Calculated properties

Crystal	Space group	System	Method	CBM depth below vacuum [eV]
YCaSe$_{2}$F	P4/nmm	(100)-oriented surface, 4.0 Å thick	HSE06	3.27